{"compound": "Bi23Sr7O40", "space_group": "No. 12", "method": "r²SCAN+rVV10, with independent particles", "film's extinction coefficient k at 365 nm": 0.46, "film's refractive index n at 365 nm": 2.61}
{"compound": "In8Pd6Li", "space_group": "No. 221", "method": "r²SCAN, with independent particles", "film's extinction coefficient k at 365 nm": 2.21, "film's refractive index n at 365 nm": 1.61}
{"compound": "InCo6Ti5", "space_group": "No. 65", "method": "r²SCAN, with independent particles", "film's extinction coefficient k at 365 nm": 3.64, "film's refractive index n at 365 nm": 3.28}
{"compound": "luzonite-type GaIn3As4", "space_group": "No. 215", "method": "r²SCAN+rVV10 with the gap of HSE06, with independent particles", "film's extinction coefficient k at 365 nm": 1.40, "film's refractive index n at 365 nm": 3.37}
{"compound": "IrSc3Si3", "space_group": "No. 12", "method": "r²SCAN, with independent particles", "film's extinction coefficient k at 365 nm": 2.34, "film's refractive index n at 365 nm": 2.65}
{"compound": "Ir3Zr2Hf", "space_group": "No. 63", "method": "r²SCAN, with independent particles", "film's extinction coefficient k at 365 nm": 2.46, "film's refractive index n at 365 nm": 3.04}
{"compound": "TaVO4", "space_group": "I41md", "method": "r²SCAN+U with the gap of HSE06, with independent particles", "film's extinction coefficient k at 365 nm": 0.37, "film's refractive index n at 365 nm": 2.24}
{"compound": "Gd3NSe3", "space_group": "No. 62", "method": "r²SCAN with the gap of HSE06, with independent particles", "film's extinction coefficient k at 365 nm": 0.65, "film's refractive index n at 365 nm": 3.37}
{"compound": "Cu2ZnSnTe2Se2", "space_group": "C2", "method": "r²SCAN+rVV10 with the gap of HSE06, with independent particles", "film's extinction coefficient k at 365 nm": 1.00, "film's refractive index n at 365 nm": 2.99}
{"compound": "BiLa4Te7", "space_group": "No. 115", "method": "r²SCAN+rVV10, with independent particles", "film's extinction coefficient k at 365 nm": 1.79, "film's refractive index n at 365 nm": 3.14}
{"compound": "YFeAl", "space_group": "P-62m", "method": "r²SCAN, with independent particles", "film's extinction coefficient k at 365 nm": 2.76, "film's refractive index n at 365 nm": 2.03}
{"compound": "Zr7N8", "space_group": "No. 2", "method": "r²SCAN, with independent particles", "film's extinction coefficient k at 365 nm": 0.72, "film's refractive index n at 365 nm": 2.32}
{"compound": "calcite-type scandium borate", "space_group": "No. 167", "method": "r²SCAN with the gap of HSE06, with independent particles", "film's extinction coefficient k at 365 nm": 0.00, "film's refractive index n at 365 nm": 1.89}
{"compound": "CuIr", "space_group": "No. 129", "method": "r²SCAN, with independent particles", "film's extinction coefficient k at 365 nm": 3.49, "film's refractive index n at 365 nm": 2.17}
{"compound": "AuRhLa2", "space_group": "No. 11", "method": "r²SCAN, with independent particles", "film's extinction coefficient k at 365 nm": 2.82, "film's refractive index n at 365 nm": 2.17}
{"compound": "Pd2HgTe3", "space_group": "No. 164", "method": "r²SCAN+rVV10, with independent particles", "film's extinction coefficient k at 365 nm": 2.12, "film's refractive index n at 365 nm": 1.43}
{"compound": "double perovskite ReFeBa2O6", "method": "r²SCAN, with independent particles", "film's extinction coefficient k at 365 nm": 0.38, "film's refractive index n at 365 nm": 2.72}
{"compound": "CdAg4Gd", "space_group": "No. 216", "method": "r²SCAN, with independent particles", "film's extinction coefficient k at 365 nm": 2.73, "film's refractive index n at 365 nm": 1.52}
{"compound": "triiron silicide (Fe3Si)", "space_group": "No. 225", "method": "r²SCAN, with independent particles", "film's extinction coefficient k at 365 nm": 2.59, "film's refractive index n at 365 nm": 2.17}
{"compound": "LaPd7Cu5", "space_group": "Imm2", "method": "r²SCAN, with independent particles", "film's extinction coefficient k at 365 nm": 2.99, "film's refractive index n at 365 nm": 2.22}
{"compound": "Nb5Se4", "space_group": "No. 87", "method": "r²SCAN, with independent particles", "film's extinction coefficient k at 365 nm": 2.41, "film's refractive index n at 365 nm": 2.37}
{"compound": "GaZnPS", "space_group": "No. 25", "method": "r²SCAN with the gap of HSE06, with independent particles", "film's extinction coefficient k at 365 nm": 0.27, "film's refractive index n at 365 nm": 3.22}
{"compound": "RuAl2", "space_group": "I4/mmm", "method": "r²SCAN, with independent particles", "film's extinction coefficient k at 365 nm": 2.76, "film's refractive index n at 365 nm": 4.14}
{"compound": "Hf2SiSe2", "space_group": "No. 166", "method": "r²SCAN+rVV10, with independent particles", "film's extinction coefficient k at 365 nm": 1.45, "film's refractive index n at 365 nm": 2.81}
{"compound": "Pd6FeTi", "space_group": "No. 123", "method": "r²SCAN, with independent particles", "film's extinction coefficient k at 365 nm": 3.82, "film's refractive index n at 365 nm": 1.97}
{"compound": "LiBa4Pb12", "space_group": "Im-3m", "method": "r²SCAN, with independent particles", "film's extinction coefficient k at 365 nm": 2.49, "film's refractive index n at 365 nm": 1.02}
{"compound": "CuAu-ordered AlInAs2", "space_group": "No. 115", "method": "r²SCAN+rVV10 with the gap of HSE06, with independent particles", "film's extinction coefficient k at 365 nm": 1.34, "film's refractive index n at 365 nm": 3.76}
{"compound": "HgCu2Y2", "space_group": "No. 65", "method": "r²SCAN, with independent particles", "film's extinction coefficient k at 365 nm": 2.31, "film's refractive index n at 365 nm": 2.24}
{"compound": "WCu2O5", "space_group": "No. 12", "method": "r²SCAN+U with the gap of HSE06, with independent particles", "film's extinction coefficient k at 365 nm": 0.04, "film's refractive index n at 365 nm": 2.26}
{"compound": "Nb4BaO6", "space_group": "No. 123", "method": "r²SCAN, with independent particles", "film's extinction coefficient k at 365 nm": 1.84, "film's refractive index n at 365 nm": 1.91}
{"compound": "Pt5Mn2Ge", "space_group": "No. 55", "method": "r²SCAN, with independent particles", "film's extinction coefficient k at 365 nm": 2.73, "film's refractive index n at 365 nm": 2.54}
{"compound": "Ag5Sc4La", "space_group": "No. 123", "method": "r²SCAN, with independent particles", "film's extinction coefficient k at 365 nm": 1.99, "film's refractive index n at 365 nm": 1.75}